First-principles data

Crystal  Symmetry  Case  Method  Energy difference ΔE with respect to the unstrained lattice [meV/atom]  Mean in-plane stress σ∥ (positive = tensile) [GPa]
Ba2TiSnO6  Fm-3m  -1.2% (001) biaxial strain  rigid-ion Morse (force field)  3.036  -3.099